DFT results

## RbSnAs in #156
HSE06 results
theoretical minimum direct energy gap: 0.693 eV

## Sc4SnO8 in C2/m
r2SCAN results
remark: without LO-TO splitting
top zone-centre optical mode: 757 cm-1

## La4SnS3 in #139
OFR2 results
remark: doubtful: the cell isn't fully relaxed
N(E) within ~0.4 eV of E_F: 0.450 states/eV per atom

## BaMgIn3 in I-4m2
PBEsol results
remark: without LO-TO splitting
top zone-centre optical mode: 197 cm-1